HfO2 in the tetragonal P42/nmc phase with 6.25% cerium substitution on the cation sublattice (lattice-matched to the polar phase's (001) plane under -1% biaxial strain, own minimum-energy orientation, cation disorder from a single Hf30Ce2O64 SQS) was studied in DFT-PBEsol (remark: the same calculation in r2SCAN+rVV10 missed its lab check), where its mean static permittivity (at fixed strain) equals 61.9, its static permittivity normal to the film (at fixed strain, with its fourfold axis in the film's plane) equals 87.5, its lowest principal static permittivity (at fixed strain) equals 19.5, its middle principal static permittivity (at fixed strain) equals 78.3 and its highest principal static permittivity (at fixed strain) equals 87.7.